Relaxed structures from a DFT study of Cr on Si's site at the Si core of the Frank partial of vacancy type in SiC (P63mc)

They can include metastable forms and reference structures, such as a clean host or a free molecule. Learned potentials proposed many of the starting structures, and made any amorphous part.

The defect in the dipole's cell (C360CrSi359, charge +2, net moment 2 μB), relaxed in r2SCAN:
720
Lattice="15.9459 -19.0004 0.0069 16.0182 19.0004 0.1043 0 0 12.3107" pbc="T T T"
Si 21.268 -10.882 0.046
C 15.936 -9.076 0.032
Si 19.471 -8.439 0.049
C 14.193 -6.491 0.05
C 21.254 -8.993 0.054
Si 24.799 -8.031 0.07
C 19.474 -6.554 0.069
Si 15.977 -5.934 0.066
Si 21.225 -5.877 0.07
C 16.022 -4.062 0.099
C 21.23 -4.017 0.085
C 10.707 -3.71 0.07
Si 17.784 -3.442 0.101
Si 12.547 -3.341 0.101
C 17.859 -1.568 0.133
Si 16.122 -0.935 0.149
Si 21.29 -0.928 0.097
C 8.995 2.875 0.117
C 19.486 3.421 0.133
Si 21.247 3.988 0.121
Si 16.034 4.06 0.142
C 10.694 5.614 0.114
Si 7.122 5.754 0.066
C 21.279 5.845 0.099
C 16.013 5.933 0.116
Si 12.464 6.385 0.115
Si 17.775 6.572 0.107
C 7.132 7.659 0.066
C 12.471 8.263 0.096
C 17.772 8.463 0.088
Si 10.664 8.692 0.088
Si 15.996 9.082 0.089
C 10.664 10.577 0.072
C 12.687 -1.512 0.181
Si 10.985 -0.87 0.242
C 16.12 0.931 0.178
C 21.194 0.905 0.193
Si 14.389 1.554 0.198
Si 19.489 1.551 0.168
C 14.294 3.413 0.155
Si 10.742 3.76 0.15
C 11.046 0.918 0.288
Si 9.239 1.048 0.396
Si 6.339 0.246 1.225
C 7.999 -3.328 1.405
Si 4.461 -2.311 1.425
C 4.499 -0.356 1.357
Si 0.812 0.328 1.441
C 23.857 0.767 1.417
C 16.799 -16.75 1.481
C 18.627 -14.197 1.525
C 13.249 -14.03 1.513
Si 15.046 -13.482 1.521
Si 20.412 -13.514 1.55
C 15.049 -11.568 1.547
C 9.733 -11.109 1.523
Si 13.292 -10.823 1.54
C 7.947 -8.395 1.503
Si 11.515 -8.153 1.541
C 6.166 -5.681 1.48
Si 7.971 -5.237 1.463
C 2.635 -2.902 1.455
C 6.356 2.289 1.479
Si 2.675 2.884 1.477
C 20.407 -11.586 1.576
Si 18.611 -10.996 1.564
C 18.598 -9.099 1.582
C 13.268 -8.932 1.557
C 23.927 -8.739 1.604
Si 16.829 -8.46 1.578
Si 22.121 -8.299 1.596
C 16.839 -6.571 1.602
C 22.122 -6.425 1.609
C 11.518 -6.269 1.559
Si 18.603 -5.943 1.61
Si 13.337 -5.836 1.591
Si 23.87 -5.684 1.602
C 18.635 -4.069 1.635
C 13.393 -3.985 1.635
C 23.846 -3.843 1.603
Si 15.177 -3.421 1.644
Si 20.382 -3.416 1.633
Si 9.814 -3.022 1.613
Si 25.47 -2.855 1.594
C 29.119 -2.924 1.589
Si 23.928 -1.051 1.575
C 30.925 -0.301 1.564
Si 27.339 0.557 1.633
C 27.392 2.556 1.58
Si 29.221 3.043 1.591
Si 8.04 3.319 1.63
C 22.112 3.312 1.647
Si 23.901 3.748 1.579
C 8.035 5.224 1.618
C 23.94 5.611 1.598
C 18.645 5.928 1.649
Si 25.757 5.994 1.608
Si 9.783 6.108 1.645
Si 20.421 6.5 1.637
C 9.801 7.991 1.629
Si 7.986 8.381 1.607
C 15.125 8.429 1.632
C 20.422 8.383 1.62
Si 23.998 8.714 1.612
Si 13.332 8.952 1.631
Si 18.66 9.074 1.623
C 13.319 10.855 1.613
C 18.645 10.974 1.608
Si 11.511 11.315 1.609
Si 22.204 11.406 1.604
Si 16.863 11.634 1.608
C 11.493 13.245 1.601
C 16.846 13.557 1.593
Si 13.226 14.1 1.595
Si 18.644 14.171 1.584
Si 14.989 16.759 1.573
C 15.27 -1.556 1.687
C 20.468 -1.552 1.662
Si 13.548 -0.915 1.718
Si 18.711 -0.941 1.676
C 13.567 0.927 1.748
C 18.694 0.924 1.724
Si 22.132 1.46 1.697
Si 16.956 1.563 1.717
C 11.682 3.326 1.701
C 16.897 3.439 1.683
Si 13.415 3.997 1.69
Si 18.645 4.054 1.673
C 13.375 5.848 1.658
Si 15.13 6.542 1.652
C 9.935 -1.182 1.812
Si 11.834 1.514 1.802
C 8.765 -0.103 2.064
C 7.306 -0.573 2.581
Cr 25.151 1.151 2.763
Si 7.181 -2.527 2.899
Si 3.572 0.31 2.93
C 14.071 -16.687 3.023
Si 15.897 -16.089 3.027
Si 8.849 -7.859 3.042
C 8.834 -5.957 3.02
Si 5.315 -4.956 3.012
C 5.349 -3.006 2.973
C 1.736 -0.322 2.972
C 3.598 2.24 3.007
Si 5.408 2.916 3.028
C 15.928 -14.168 3.056
Si 17.723 -13.551 3.068
Si 12.401 -13.289 3.056
C 17.724 -11.635 3.097
C 12.392 -11.382 3.076
Si 15.948 -10.969 3.091
Si 21.268 -10.881 3.122
Si 10.641 -10.576 3.065
C 15.937 -9.075 3.111
C 21.255 -8.991 3.13
C 10.602 -8.684 3.074
Si 14.179 -8.369 3.103
Si 19.471 -8.438 3.126
Si 24.798 -8.031 3.142
C 19.475 -6.552 3.147
C 14.193 -6.491 3.128
C 24.797 -6.152 3.141
Si 15.978 -5.934 3.144
Si 10.661 -5.58 3.097
Si 26.51 -5.242 3.137
C 10.707 -3.71 3.148
C 26.475 -3.249 3.13
Si 28.202 -2.31 3.132
C 28.205 -0.274 3.136
Si 30.042 0.361 3.121
C 24.75 3.059 3.111
Si 26.583 3.363 3.141
C 5.391 4.875 3.081
Si 7.122 5.754 3.144
Si 23.086 6.31 3.14
C 7.132 7.66 3.143
C 23.083 8.189 3.148
C 10.663 10.58 3.147
C 21.307 10.839 3.144
Si 14.179 11.561 3.149
Si 19.542 11.581 3.144
C 14.152 13.503 3.136
C 19.532 13.504 3.126
Si 15.937 14.19 3.13
C 15.915 16.12 3.114
Si 17.739 16.751 3.098
Si 21.226 -5.875 3.151
C 16.023 -4.062 3.177
C 21.236 -4.014 3.17
Si 17.785 -3.443 3.18
Si 12.547 -3.341 3.179
Si 22.965 -3.347 3.158
C 17.862 -1.569 3.214
C 23.074 -1.491 3.174
Si 16.124 -0.937 3.227
Si 21.312 -0.933 3.22
C 8.994 2.875 3.195
C 14.296 3.413 3.232
C 19.508 3.413 3.21
Si 10.741 3.76 3.228
Si 21.272 3.961 3.193
Si 16.036 4.06 3.219
C 26.621 5.262 3.152
C 10.693 5.615 3.191
C 21.289 5.827 3.17
C 16.013 5.933 3.193
Si 12.463 6.386 3.193
Si 17.775 6.57 3.184
C 12.47 8.265 3.174
C 17.771 8.462 3.165
Si 10.663 8.693 3.165
Si 21.327 8.947 3.154
Si 15.995 9.082 3.167
C 15.977 10.985 3.151
C 12.686 -1.513 3.258
Si 10.984 -0.87 3.32
C 16.125 0.928 3.255
C 21.357 0.903 3.292
Si 19.574 1.547 3.254
Si 14.392 1.554 3.275
C 11.045 0.918 3.366
Si 9.238 1.049 3.473
Si 6.338 0.246 4.303
C 4.5 -0.356 4.437
Si 7.971 -5.237 4.54
C 7.998 -3.328 4.482
C 2.635 -2.901 4.534
Si 4.462 -2.311 4.504
Si 0.82 0.328 4.529
C 25.405 0.308 4.543
C 16.802 -16.749 4.561
C 18.628 -14.197 4.603
C 13.247 -14.039 4.589
Si 15.044 -13.486 4.6
Si 20.413 -13.513 4.628
C 15.048 -11.57 4.625
C 9.734 -11.105 4.602
Si 18.611 -10.996 4.642
Si 13.291 -10.823 4.62
C 13.268 -8.932 4.636
C 7.947 -8.395 4.58
Si 11.515 -8.153 4.619
C 11.518 -6.269 4.636
C 6.166 -5.68 4.557
Si 24.131 -1.062 4.642
Si 27.3 0.499 4.641
C 6.356 2.289 4.557
Si 2.676 2.884 4.556
Si 23.902 3.763 4.646
C 20.407 -11.586 4.653
C 18.599 -9.097 4.66
C 23.927 -8.739 4.68
Si 16.829 -8.459 4.656
Si 22.119 -8.305 4.675
C 16.84 -6.57 4.68
C 22.118 -6.435 4.688
Si 18.604 -5.942 4.689
Si 13.337 -5.837 4.669
Si 23.866 -5.72 4.687
C 18.636 -4.069 4.714
C 13.393 -3.985 4.713
C 23.848 -3.89 4.69
Si 15.177 -3.422 4.721
Si 20.381 -3.413 4.716
Si 9.813 -3.022 4.69
Si 25.496 -2.993 4.682
C 29.126 -2.928 4.672
C 30.945 -0.302 4.659
C 27.399 2.509 4.662
Si 29.219 3.028 4.672
Si 8.04 3.319 4.707
C 22.115 3.332 4.744
Si 18.651 4.051 4.746
C 8.035 5.224 4.695
C 23.945 5.621 4.668
C 13.374 5.848 4.735
C 18.647 5.926 4.722
Si 25.76 5.999 4.691
Si 9.783 6.108 4.722
Si 15.129 6.542 4.728
Si 20.424 6.495 4.706
C 9.801 7.991 4.706
Si 7.986 8.38 4.684
C 15.124 8.429 4.709
C 20.423 8.38 4.694
Si 23.998 8.714 4.688
Si 13.332 8.952 4.708
Si 18.661 9.073 4.699
C 13.319 10.856 4.69
C 18.645 10.973 4.685
Si 11.511 11.314 4.682
Si 22.204 11.407 4.681
Si 16.863 11.633 4.686
C 11.491 13.246 4.67
C 16.846 13.557 4.671
Si 13.228 14.098 4.674
Si 18.644 14.171 4.662
Si 14.996 16.759 4.657
C 15.269 -1.556 4.764
C 20.466 -1.55 4.755
Si 13.547 -0.916 4.794
Si 18.713 -0.941 4.757
C 13.566 0.927 4.822
C 18.719 0.924 4.786
Si 16.971 1.563 4.783
C 11.682 3.326 4.778
C 16.903 3.438 4.757
Si 13.415 3.997 4.766
C 9.934 -1.182 4.89
Si 11.834 1.514 4.878
Si 22.208 1.488 4.903
C 8.764 -0.103 5.141
C 7.306 -0.573 5.659
Si 24.526 1.225 5.937
Si 7.181 -2.528 5.977
Si 3.573 0.31 6.011
C 14.063 -16.691 6.105
Si 15.892 -16.093 6.107
C 15.925 -14.172 6.134
Si 17.721 -13.553 6.146
Si 12.39 -13.302 6.132
Si 10.641 -10.575 6.143
Si 8.849 -7.858 6.119
C 8.833 -5.957 6.097
Si 5.315 -4.956 6.09
C 5.349 -3.006 6.051
C 1.739 -0.323 6.056
C 3.597 2.24 6.086
Si 5.408 2.916 6.107
C 17.723 -11.637 6.174
C 12.388 -11.389 6.153
Si 15.947 -10.97 6.169
Si 21.268 -10.883 6.201
C 15.937 -9.076 6.188
C 21.254 -8.995 6.208
C 10.602 -8.683 6.151
Si 14.179 -8.369 6.181
Si 19.473 -8.437 6.205
Si 24.8 -8.041 6.224
C 14.193 -6.491 6.206
C 19.478 -6.549 6.224
C 24.8 -6.167 6.223
Si 15.978 -5.934 6.222
Si 21.231 -5.871 6.23
Si 10.66 -5.58 6.175
Si 26.514 -5.263 6.222
C 21.248 -4.003 6.245
C 10.707 -3.71 6.225
Si 22.983 -3.328 6.23
C 26.483 -3.294 6.216
Si 28.183 -2.319 6.209
C 23.147 -1.436 6.213
C 28.123 -0.273 6.194
Si 30.006 0.36 6.195
C 24.72 3.054 6.169
Si 26.564 3.313 6.206
C 5.391 4.874 6.159
C 26.61 5.234 6.223
Si 7.122 5.753 6.222
C 21.283 5.838 6.247
Si 23.083 6.314 6.213
C 7.132 7.659 6.221
C 23.082 8.191 6.224
C 17.771 8.463 6.24
Si 10.665 8.69 6.243
Si 21.326 8.948 6.229
Si 15.996 9.081 6.244
C 10.666 10.576 6.224
C 21.307 10.84 6.221
C 15.977 10.985 6.228
Si 14.179 11.559 6.227
Si 19.542 11.582 6.221
C 14.151 13.501 6.214
C 19.531 13.504 6.204
Si 15.936 14.189 6.209
C 15.915 16.118 6.196
Si 17.739 16.75 6.178
C 16.023 -4.062 6.254
Si 17.784 -3.442 6.257
Si 12.546 -3.341 6.256
C 17.858 -1.568 6.289
C 12.684 -1.513 6.335
Si 16.123 -0.936 6.302
Si 21.337 -0.923 6.295
C 16.127 0.929 6.321
Si 19.547 1.547 6.341
Si 14.393 1.554 6.347
C 8.994 2.875 6.272
C 14.296 3.413 6.307
C 19.5 3.416 6.289
Si 10.741 3.76 6.305
Si 21.259 3.977 6.276
Si 16.036 4.06 6.292
C 10.694 5.614 6.269
C 16.013 5.932 6.268
Si 12.464 6.385 6.27
Si 17.775 6.571 6.258
C 12.472 8.263 6.251
Si 10.983 -0.87 6.397
C 11.044 0.918 6.442
C 21.291 0.906 6.403
Si 9.237 1.049 6.55
Si 6.338 0.246 7.382
C 4.5 -0.357 7.516
C 16.796 -16.752 7.64
C 6.166 -5.681 7.635
Si 7.971 -5.238 7.618
C 7.999 -3.328 7.56
C 2.635 -2.902 7.613
Si 4.462 -2.311 7.582
Si 0.805 0.326 7.605
C 25.272 0.442 7.565
C 6.356 2.289 7.635
Si 2.673 2.882 7.634
C 18.626 -14.199 7.681
C 13.241 -14.042 7.667
Si 15.039 -13.489 7.677
Si 20.411 -13.515 7.706
C 15.046 -11.572 7.702
C 20.406 -11.588 7.731
C 9.734 -11.108 7.678
Si 18.611 -10.997 7.72
Si 13.289 -10.827 7.696
C 18.599 -9.098 7.737
C 13.267 -8.934 7.712
Si 16.829 -8.46 7.733
C 7.947 -8.394 7.657
Si 11.515 -8.153 7.697
C 11.518 -6.269 7.714
Si 13.337 -5.837 7.746
C 29.115 -2.928 7.749
Si 24.215 -1.105 7.728
C 30.913 -0.305 7.733
Si 27.204 0.528 7.692
C 27.378 2.512 7.74
Si 29.201 3.025 7.749
Si 23.883 3.779 7.728
C 23.94 5.628 7.741
C 16.845 13.557 7.75
Si 18.643 14.17 7.74
Si 14.983 16.757 7.734
C 23.927 -8.745 7.759
Si 22.118 -8.308 7.753
C 16.841 -6.571 7.757
C 22.116 -6.44 7.765
Si 18.605 -5.942 7.766
Si 23.862 -5.718 7.765
C 18.637 -4.068 7.789
C 13.392 -3.985 7.79
C 23.841 -3.896 7.763
Si 15.175 -3.421 7.798
Si 20.384 -3.412 7.791
Si 9.814 -3.022 7.768
Si 25.486 -2.974 7.77
C 15.266 -1.555 7.838
C 20.474 -1.552 7.82
Si 18.714 -0.941 7.828
Si 8.04 3.319 7.786
C 16.894 3.439 7.833
C 22.095 3.35 7.823
Si 13.415 3.997 7.842
Si 18.64 4.056 7.822
C 8.035 5.224 7.773
C 13.375 5.847 7.812
C 18.643 5.93 7.798
Si 25.76 5.993 7.764
Si 9.784 6.107 7.8
Si 15.13 6.542 7.805
Si 20.417 6.507 7.781
C 9.803 7.99 7.784
Si 7.986 8.378 7.763
C 15.126 8.428 7.786
C 20.42 8.388 7.77
Si 23.998 8.716 7.763
Si 13.334 8.949 7.786
Si 18.659 9.076 7.776
C 13.321 10.851 7.769
C 18.644 10.975 7.763
Si 11.513 11.307 7.762
Si 22.204 11.407 7.758
Si 16.862 11.634 7.764
C 11.495 13.232 7.752
Si 13.224 14.096 7.752
Si 13.545 -0.915 7.87
C 13.566 0.928 7.896
C 18.685 0.923 7.863
Si 16.951 1.563 7.86
C 11.681 3.326 7.855
C 9.935 -1.182 7.968
Si 11.833 1.514 7.954
Si 22.158 1.507 7.995
C 8.765 -0.103 8.219
C 7.307 -0.573 8.736
Si 24.467 1.263 9.037
C 5.349 -3.006 9.129
Si 7.181 -2.528 9.054
C 1.73 -0.325 9.13
Si 3.569 0.309 9.087
C 14.05 -16.693 9.18
Si 15.883 -16.096 9.183
C 15.92 -14.174 9.211
Si 17.719 -13.555 9.223
Si 12.387 -13.302 9.209
C 12.387 -11.39 9.231
Si 15.945 -10.972 9.246
Si 10.64 -10.576 9.22
C 10.602 -8.684 9.229
Si 8.848 -7.859 9.197
C 8.833 -5.958 9.175
Si 5.315 -4.956 9.167
C 3.596 2.239 9.163
Si 5.407 2.915 9.184
C 5.391 4.873 9.237
C 17.721 -11.638 9.252
Si 21.268 -10.884 9.279
C 15.936 -9.077 9.265
C 21.253 -8.998 9.286
Si 14.178 -8.37 9.258
Si 19.472 -8.438 9.282
Si 24.802 -8.041 9.3
C 19.477 -6.55 9.302
C 14.192 -6.491 9.283
C 24.803 -6.172 9.297
Si 15.977 -5.934 9.299
Si 21.23 -5.873 9.306
Si 10.66 -5.58 9.252
Si 26.518 -5.26 9.303
C 16.021 -4.063 9.331
C 21.243 -4.007 9.321
C 10.707 -3.71 9.303
Si 17.782 -3.443 9.332
Si 12.547 -3.34 9.334
Si 22.977 -3.326 9.297
C 26.489 -3.329 9.299
Si 28.158 -2.325 9.285
C 23.131 -1.426 9.275
C 28.052 -0.27 9.259
Si 29.967 0.359 9.266
C 24.699 3.081 9.255
Si 26.547 3.318 9.281
Si 21.236 4.002 9.346
C 26.606 5.238 9.301
C 10.694 5.614 9.347
Si 7.122 5.753 9.3
C 16.013 5.933 9.347
C 21.275 5.856 9.321
Si 23.076 6.327 9.288
Si 12.465 6.384 9.348
Si 17.774 6.573 9.337
C 7.132 7.658 9.299
C 23.08 8.2 9.299
C 12.473 8.261 9.329
C 17.772 8.464 9.319
Si 10.667 8.69 9.321
Si 21.324 8.95 9.307
Si 15.996 9.081 9.322
C 10.668 10.573 9.304
C 21.306 10.841 9.299
C 15.976 10.985 9.306
Si 14.178 11.559 9.305
Si 19.541 11.582 9.299
C 14.148 13.501 9.293
C 19.531 13.504 9.282
Si 15.933 14.189 9.287
C 15.909 16.119 9.273
Si 17.735 16.749 9.255
C 17.852 -1.57 9.359
C 12.686 -1.512 9.413
Si 16.118 -0.935 9.376
Si 21.331 -0.922 9.362
C 16.112 0.93 9.399
Si 14.384 1.555 9.425
Si 19.505 1.552 9.411
C 8.995 2.875 9.35
C 14.292 3.414 9.386
C 19.483 3.422 9.364
Si 10.742 3.76 9.383
Si 16.032 4.061 9.371
Si 10.984 -0.87 9.475
C 11.046 0.918 9.52
C 21.232 0.908 9.466
Si 9.239 1.048 9.628
Si 6.338 0.246 10.458
C 7.999 -3.328 10.638
C 4.499 -0.357 10.591
C 16.793 -16.752 10.715
C 13.238 -14.043 10.745
C 7.946 -8.395 10.736
C 6.166 -5.681 10.713
Si 7.971 -5.238 10.696
C 2.635 -2.903 10.689
Si 4.461 -2.312 10.659
Si 0.799 0.327 10.678
C 25.227 0.442 10.678
C 6.356 2.288 10.712
Si 2.672 2.882 10.71
C 18.626 -14.199 10.758
Si 15.037 -13.489 10.754
Si 20.411 -13.515 10.783
C 15.045 -11.573 10.78
C 20.406 -11.587 10.809
C 9.735 -11.105 10.755
Si 18.611 -10.997 10.797
Si 13.289 -10.826 10.774
C 18.599 -9.099 10.814
C 13.266 -8.934 10.79
C 23.928 -8.742 10.839
Si 16.828 -8.46 10.81
Si 22.118 -8.308 10.829
Si 11.514 -8.154 10.774
C 16.839 -6.572 10.834
C 22.115 -6.442 10.842
C 11.518 -6.269 10.791
Si 18.602 -5.944 10.843
Si 13.337 -5.836 10.824
Si 23.863 -5.721 10.833
C 23.839 -3.907 10.829
Si 9.814 -3.022 10.846
Si 25.48 -2.971 10.833
C 29.109 -2.923 10.827
Si 24.187 -1.121 10.796
C 30.899 -0.304 10.802
Si 27.169 0.536 10.787
C 27.369 2.511 10.814
Si 29.194 3.024 10.825
Si 23.866 3.816 10.793
C 23.933 5.653 10.817
Si 25.757 5.999 10.842
Si 7.987 8.38 10.841
Si 23.997 8.713 10.844
C 13.32 10.852 10.847
C 18.644 10.974 10.841
Si 11.512 11.312 10.845
Si 22.204 11.406 10.837
Si 16.862 11.634 10.842
C 11.492 13.236 10.841
C 16.845 13.557 10.826
Si 13.22 14.098 10.831
Si 18.643 14.17 10.817
Si 14.977 16.757 10.81
C 18.631 -4.072 10.866
C 13.393 -3.985 10.868
Si 15.177 -3.421 10.876
Si 20.375 -3.418 10.861
C 15.269 -1.555 10.918
C 20.445 -1.559 10.877
Si 13.547 -0.914 10.949
Si 18.697 -0.939 10.898
C 18.658 0.925 10.938
Si 16.935 1.565 10.938
Si 8.041 3.319 10.863
C 11.682 3.326 10.934
C 16.89 3.441 10.913
C 22.071 3.385 10.882
Si 13.415 3.997 10.922
Si 18.637 4.059 10.903
C 8.035 5.224 10.851
C 13.375 5.847 10.891
C 18.643 5.932 10.879
Si 9.784 6.107 10.878
Si 15.131 6.542 10.884
Si 20.418 6.506 10.866
C 9.802 7.99 10.862
C 15.126 8.428 10.865
C 20.422 8.387 10.852
Si 13.333 8.95 10.864
Si 18.659 9.075 10.855
C 9.935 -1.182 11.045
C 13.567 0.928 10.979
Si 11.834 1.514 11.034
Si 22.076 1.541 11.009
C 8.766 -0.102 11.297
C 7.307 -0.573 11.814
Si 24.259 1.347 11.99
Si 7.181 -2.528 12.132
Si 5.315 -4.956 12.245
C 5.349 -3.006 12.206
C 1.732 -0.324 12.202
Si 3.57 0.31 12.162
C 3.596 2.239 12.239
C 14.055 -16.688 12.256
Si 15.889 -16.093 12.259
C 15.923 -14.171 12.288
Si 17.721 -13.553 12.3
Si 12.387 -13.299 12.287
C 17.722 -11.637 12.329
C 12.388 -11.388 12.309
Si 15.947 -10.97 12.323
Si 10.64 -10.575 12.298
C 10.602 -8.684 12.307
Si 14.178 -8.369 12.335
Si 8.848 -7.859 12.275
C 8.834 -5.958 12.253
Si 10.661 -5.58 12.33
C 23.059 -1.49 12.301
C 28.056 -0.261 12.344
Si 29.984 0.366 12.344
Si 5.407 2.916 12.261
C 24.699 3.104 12.298
Si 26.543 3.32 12.342
C 5.391 4.874 12.314
C 15.911 16.119 12.346
Si 17.736 16.75 12.33
C 24.798 -6.156 12.38
Si 26.51 -5.239 12.384
Si 22.96 -3.349 12.353
C 26.471 -3.286 12.385
Si 28.161 -2.318 12.364
C 26.607 5.239 12.38
Si 23.08 6.315 12.378
C 23.082 8.192 12.383
Si 21.326 8.948 12.389
C 21.307 10.84 12.378
C 15.977 10.985 12.384
Si 14.179 11.56 12.382
Si 19.542 11.581 12.377
C 14.15 13.502 12.369
C 19.531 13.504 12.359
Si 15.935 14.189 12.363
